Simulation summary

Compound  System  Theory  Remark  Result
Al(CH₃CH(CH₂)CH₃)2(Me-amd)(ad) → Al(CH₃CH(CH₂)CH₃)(Me-amd)(ad) + CH₃CH(CH₂)CH₃(ad) (RuAl(110) slab, Al/Ru termination)  Me-amd: N,N'-dimethylacetamidinate  harmonic transition-state theory on RPBE//rev-vdW-DF2  the reactant is unbound in this method, so this means little  log10 of the forward rate coefficient in s⁻¹ at 200 °C 6.8; log10 of the forward rate coefficient in s⁻¹ at 300 °C 7.7; log10 of the forward rate coefficient in s⁻¹ at 400 °C 8.4
elementary step AlH(CH₃)I* → AlHI* + CH₃* over Al/Cu-terminated CuAl₂(101) (θ phase)  -  harmonic transition-state theory on optB88-vdW//rev-vdW-DF2  the same calculation in rev-vdW-DF2 missed its lab check on barriers  log10 of the forward rate coefficient in s⁻¹ at 200 °C 5.3; log10 of the forward rate coefficient in s⁻¹ at 300 °C 6.5; log10 of the forward rate coefficient in s⁻¹ at 400 °C 7.3; log10 of the site-normalized backward rate constant in s⁻¹ at unit coverages, 300 °C 8.3; log₁₀ of the surface reaction probability per collision from the gas phase at 300 °C 0.0
elementary step Ta(CH₃O)₄(NH)(ad) → Ta(CH₃O)₄(ad) + NH(ad) on ε-TaN(101̄1) terminated by N atoms  -  harmonic transition-state theory on optB88-vdW//rev-vdW-DF2  the same calculation in rev-vdW-DF2 missed its lab check on barriers  log10 of the forward rate coefficient in s⁻¹ at 200 °C 10.6; log10 of the forward rate coefficient in s⁻¹ at 300 °C 11.1; log10 of the forward rate coefficient in s⁻¹ at 400 °C 11.4; log10 of the site-normalized backward rate constant in s⁻¹ at unit coverages, 300 °C 1.7
surface reaction SiH₃CH₃(a) → CH₃(a) + SiH₃(a) on Si-terminated Mo₃Si(110) with Br preadsorbed at 7.4 atoms nm⁻²  lateral cell area: 1.35 nm²  harmonic transition-state theory on rev-vdW-DF2  this method missed its lab check on clean surfaces' barriers  log10 of the forward rate coefficient in s⁻¹ at 200 °C -3.4; log10 of the forward rate coefficient in s⁻¹ at 300 °C -1.2; log10 of the forward rate coefficient in s⁻¹ at 400 °C 0.4; log10 of the reactive sticking probability at 300 °C, assuming no blocking by the layer -14.1
reaction Ni(dmap)2* → Ni(CH3N(CH3)CH2C(CH3)O)(dmap)* + H* on Al/Ni-terminated NiAl(110) precovered with 12.2 Al per nm²  1.64 nm² cell, dmap: 1-dimethylamino-2-propoxide  harmonic transition-state theory on rev-vdW-DF2  this method missed its lab check on clean surfaces' barriers; only an estimate, as no saddle converged; may be too fast, as any rise to the separated fragments isn't counted; further bonds break past the saddle  log10 of the forward rate coefficient in s⁻¹ at 200 °C 0.4; log10 of the forward rate coefficient in s⁻¹ at 300 °C 2.8; log10 of the forward rate coefficient in s⁻¹ at 400 °C 4.6; log₁₀ of the surface reaction probability per collision from the gas phase at 300 °C 0.0
reaction Ir(hfac)(CO)2* + H* → Ir(CO)2* + Hhfac* on Ir(211) precovered with 5.5 H per nm²  1.82 nm² cell, Hhfac: hexafluoroacetylacetone (enol), hfac: hexafluoroacetylacetonate  harmonic transition-state theory on rev-vdW-DF2  this method missed its lab check on clean surfaces' barriers; may be too fast, as any rise to the separated fragments isn't counted  log10(k_f/s⁻¹) at 200 °C, per site at unit coverages 5.7; log10(k_f/s⁻¹) at 300 °C, per site at unit coverages 7.0; log10(k_f/s⁻¹) at 400 °C, per site at unit coverages 7.9
reaction Rh(hfac)(CO)2* → Rh(CO)2* + hfac* on Rh(111) precovered with 4.5 C2H5 per nm²  1.57 nm² cell, hfac: hexafluoroacetylacetonate  harmonic transition-state theory on r2SCAN+rVV10//rev-vdW-DF2  the same calculation in rev-vdW-DF2 missed its lab check on clean surfaces' barriers; the slab's lower magnetic state isn't used; may be too fast, as any rise to the separated fragments isn't counted  log10 of the forward rate coefficient in s⁻¹ at 200 °C -6.7; log10 of the forward rate coefficient in s⁻¹ at 300 °C -3.6; log10 of the forward rate coefficient in s⁻¹ at 400 °C -1.3; log10 of the reactive sticking probability at 300 °C, assuming no blocking by the layer 0.0
reaction Ru(acac)3* + O* → Ru(CH3C(O)CHC(CH2)O)(acac)2* + OH* on Ru(10-15) precovered with 5.9 O per nm²  1.69 nm² cell, acac: acetylacetonate  harmonic transition-state theory on rev-vdW-DF2  this method missed its lab check on clean surfaces' barriers; the layer rearranges into a higher form than its reference, and a lower one may exist; the search may have missed a lower arrangement of the layer; may be too fast, as any rise to the separated fragments isn't counted  log10(k_f/s⁻¹) at 200 °C, per site at unit coverages 2.7; log10(k_f/s⁻¹) at 300 °C, per site at unit coverages 4.4; log10(k_f/s⁻¹) at 400 °C, per site at unit coverages 5.7
the reaction Mo((CH3)3CN)2Cl2* → Mo((CH3)3CN)2Cl* + Cl* on Mo(110) precovered with 24.0 B per nm²  1.75 nm² cell  harmonic transition-state theory on optB88-vdW//rev-vdW-DF2  the same calculation in rev-vdW-DF2 missed its lab check on clean surfaces' barriers; an adsorbed state may be short-lived; the barrier may be far too high, as the path may not begin at the reactant's lowest pose; the search may have missed a lower arrangement of the layer; no saddle was found on the path; may be too fast, as any rise to the separated fragments isn't counted  log10 of the forward rate coefficient in s⁻¹ at 200 °C 5.3; log10 of the forward rate coefficient in s⁻¹ at 300 °C 7.1; log10 of the forward rate coefficient in s⁻¹ at 400 °C 8.4
the reaction cyclo[CH2CH2CHCHCH]* → CpH* + H* on Al/Cu-terminated η2-CuAl(001) (axes b < c < a)  -  harmonic transition-state theory on rev-vdW-DF2  this method missed its lab check on barriers  log10 of the forward rate coefficient in s⁻¹ at 200 °C 2.8; log10 of the forward rate coefficient in s⁻¹ at 300 °C 4.7; log10 of the forward rate coefficient in s⁻¹ at 400 °C 6.0; log10 of the site-normalized backward rate constant in s⁻¹ at unit coverages, 300 °C 4.7
the reaction SiH2I2* → SiH2I* + I* on Si-terminated PtSi(011) (axes b < a < c) precovered with 5.1 F per nm²  1.58 nm² cell  harmonic transition-state theory on optB88-vdW//rev-vdW-DF2  the same calculation in rev-vdW-DF2 missed its lab check on clean surfaces' barriers; it may split as it lands; the barrier may be too high, as the path starts above the reactants' lowest state; the surface itself rearranges; the layer rearranges into a higher form than its reference, and a lower one may exist  log10 of the forward rate coefficient in s⁻¹ at 200 °C 2.2; log10 of the forward rate coefficient in s⁻¹ at 300 °C 4.1; log10 of the forward rate coefficient in s⁻¹ at 400 °C 5.4
formation of CH₃CHCH₂* and H* from adsorbed CH₃CH₂CH₂ on (010)-oriented ScSi with Sc/Si surface termination (Miller indices for c < a < b)  -  harmonic transition-state theory on r2SCAN+rVV10//rev-vdW-DF2  the same calculation in rev-vdW-DF2 missed its lab check on barriers  log10 of the forward rate coefficient in s⁻¹ at 200 °C 5.5; log10 of the forward rate coefficient in s⁻¹ at 300 °C 6.9; log10 of the forward rate coefficient in s⁻¹ at 400 °C 7.9; log10 of the site-normalized backward rate constant in s⁻¹ at unit coverages, 300 °C 9.7
the reaction TiCpCl3* + H* → TiCpCl2* + HCl* on Si-terminated C54-TiSi2(111) precovered with 13.9 H per nm²  1.36 nm² cell  harmonic transition-state theory on RPBE//rev-vdW-DF2  the surface itself rearranges; may include a further rebuilding of the surface; may be too fast, as any rise to the separated fragments isn't counted  log10(k_f/s⁻¹) at 200 °C, per site at unit coverages -2.8; log10(k_f/s⁻¹) at 300 °C, per site at unit coverages 0.0; log10(k_f/s⁻¹) at 400 °C, per site at unit coverages 2.0
reaction Ni(EtCp)* → Ni* + (EtCp)* on Al-terminated Ni2Al3(10-11)  -  harmonic transition-state theory on r2SCAN+rVV10//rev-vdW-DF2  the same calculation in rev-vdW-DF2 missed its lab check on barriers; the surface itself rearranges; DFT didn't follow the whole path  log10 of the forward rate coefficient in s⁻¹ at 200 °C -10.1; log10 of the forward rate coefficient in s⁻¹ at 300 °C -6.2; log10 of the forward rate coefficient in s⁻¹ at 400 °C -3.4
surface reaction CH₃N(CH₃)CHCH₂(a) → N(CH₃)₂(a) + CH₂CH(a) on NiSi(010) terminated by both Ni and Si atoms (cell with b < a < c)  -  harmonic transition-state theory on optB88-vdW//rev-vdW-DF2  the same calculation in rev-vdW-DF2 missed its lab check on barriers  log10 of the forward rate coefficient in s⁻¹ at 200 °C 5.8; log10 of the forward rate coefficient in s⁻¹ at 300 °C 7.2; log10 of the forward rate coefficient in s⁻¹ at 400 °C 8.2; log10 of the site-normalized backward rate constant in s⁻¹ at unit coverages, 300 °C 2.4; log₁₀ of the surface reaction probability per collision from the gas phase at 300 °C 0.0
elementary step TaCl₅* → TaCl₄* + Cl* on the Al-terminated (110) surface of Al₃Ta at a preadsorbed Al coverage of 17.2 nm⁻²  lateral cell area: 1.4 nm²  harmonic transition-state theory on r2SCAN+rVV10//rev-vdW-DF2  the same calculation in rev-vdW-DF2 missed its lab check on clean surfaces' barriers; an adsorbed state may be short-lived; no saddle was found on the path; may be too fast, as any rise to the separated fragments isn't counted  log10 of the forward rate coefficient in s⁻¹ at 200 °C 11.3; log10 of the forward rate coefficient in s⁻¹ at 300 °C 11.7; log10 of the forward rate coefficient in s⁻¹ at 400 °C 12.0